## MgFe$_2$PdO$_6$ (space group R3), temperature: 300
r2SCAN meta-GGA results
share of the heat-carrying phonons' scattering that is by four-phonon collisions in r2SCAN at 300 K: 3.87 %
free path beyond which half of the heat is carried at 300 K by the Boltzmann equation in r2SCAN: 57.5 nm